Simulation summary

According to DFT (PBE), CdHg3Te4 [P-43m] has an enthalpy of mixing ΔH_mix from the F4̄3m end members CdTe and HgTe of 3.195 meV per atom.

According to hybrid DFT (HSE06), CdHgTe2 [P-4m2] (remark: doubtful: it includes the strain energy of another functional's geometry) has an enthalpy of mixing ΔH_mix from the F4̄3m end members CdTe and HgTe of 5.960 meV per atom.